Computed values

r2SCAN meta-GGA run on amorphous Co44Fe30B19Ta7 (remark: a learned potential made the glass) finished: volumetric mass density = 9.004 g/cm³, average number of nearest neighbors per atom = 12.3, average distance between bonded atoms = 2.474 Å, energy of formation from the elements = -0.0120 eV per atom
r2SCAN+rVV10 run on a-Si0.63B0.37O1.08N0.49 (remark: a learned potential made the glass) finished: volumetric mass density = 2.276 g/cm³, Young modulus = 88.5 GPa, mean coordination of the cations = 3.62, average distance between bonded atoms = 1.585 Å, energy of formation from the elements = -2.17 eV per atom
r2SCAN meta-GGA run on amorphous Fe74P16B10 (remark: a learned potential made the glass) finished: volumetric mass density = 7.059 g/cm³, average number of nearest neighbors per atom = 12.0, average distance between bonded atoms = 2.502 Å, energy of formation from the elements = -0.0912 eV per atom
r2SCAN+rVV10 run on a-Ge29As5Te40Se26 (at.%) (remark: a learned potential made the glass) finished: volumetric mass density = 4.923 g/cm³, Young modulus = 18.3 GPa, average number of nearest neighbors per atom = 2.67, average distance between bonded atoms = 2.548 Å, energy of formation from the elements = -0.0350 eV per atom
r2SCAN+rVV10 run on amorphous Zn50Ge30W20 oxide (remark: a learned potential made the glass) finished: volumetric mass density = 5.500 g/cm³, Young modulus = 70.6 GPa, mean coordination of the cations = 4.53, average distance between bonded atoms = 1.888 Å, energy of formation from the elements = -1.84 eV per atom